Within DFT (LDA), BeS (space group P63/mmc) (remark: doubtful: it includes the strain energy of another functional's geometry) is found to have an energy relative to wurtzite of 457.1 meV atom⁻¹. Within vdW-DF3-opt2, wurtzite cadmium oxide (space group P6_3mc, no. 186) (Cmc2₁ starting structure) is found to have an energy relative to wurtzite of 0.000 meV atom⁻¹. Within PET-OMat-S+D3(BJ) (machine-learned potential), B1 aluminum nitride is found to have an energy relative to wurtzite of 106.1 meV atom⁻¹. rock-salt MgSe (space group Fm-3m) was studied in RPA@r²SCAN, where its energy relative to wurtzite equals -3.57 meV atom⁻¹.